| Formula | Symmetry | Method | Average Bader charge of Zn [e] | Average Bader charge of In [e] | Average Bader charge of Cl [e] |
|---|---|---|---|---|---|
| monoclinic Cl4 In2 Zn1 | P21 | r2SCAN+rVV10 | 1.15 | 0.81 | -0.69 |